copper at the Σ9 (114)[11̄0] symmetric tilt grain boundary in bcc molybdenum, substitutional at the most compressed Mo site, one solute per 0.84 nm²
functional: r2SCAN
remark: this method missed its lab check
segregation energy relative to a substitutional site in bulk Mo (negative = favorable segregation): -1.08 eV